cubic Sc2Zr2Co3 (I2_13, #199) was studied in r²SCAN, where its magnitude of e²qQ/h at the Zr site equals 15.7 MHz, its highest-frequency Zr NQR line equals 4.69 MHz, its EFG tensor eigenvalue Vzz for Co equals -3.97 ×10²¹ V/m², its Co-site field-gradient asymmetry parameter equals 0.51, its magnitude of e²qQ/h at the Co site equals 40.3 MHz and its highest-frequency Co NQR line equals 8.40 MHz.
tetragonal Ba2HgTe2F2 (P-4m2, #115) was studied in r2SCAN+rVV10, where its avg. Bader charge (Ba) equals 1.57 e, its avg. Bader charge (Hg) equals 0.11 e, its avg. Bader charge (Te) equals -0.76 e and its avg. Bader charge (F) equals -0.86 e.
Within r2SCAN+rVV10, tetragonal LaBiSb2 (P4/mmm, #123) is found to have an elastic constant C11 of 70.8 GPa, an elastic constant C12 of 49.0 GPa, an elastic constant C13 of 61.4 GPa, an elastic constant C33 of 80.9 GPa, an elastic constant C44 of 34.1 GPa and an elastic constant C66 of 5.6 GPa.
rhombohedral Sc4Au3Al (R-3m, #166) was studied in r²SCAN, where its EFG tensor eigenvalue Vzz for Al equals -0.87 ×10²¹ V/m², its Al-site field-gradient asymmetry parameter equals 0.00, its magnitude of e²qQ/h at the Al site equals 3.09 MHz and its highest-frequency Al NQR line equals 0.927 MHz.